AlN, Ti on the Al site, charge -1, 2 unpaired electrons | HSE06 | Ti-N bond length (3 nearest N atoms) 2.05 angstrom | spring constant along the Ti–N axis for each of the 3 nearest N atoms 9.3 eV/Å² | interatomic distance r(Ti–N) to the 4th closest N atom 2.21 angstrom | bond-stretching force constant k between Ti and its 4th closest N atom 4.9 eV/Å²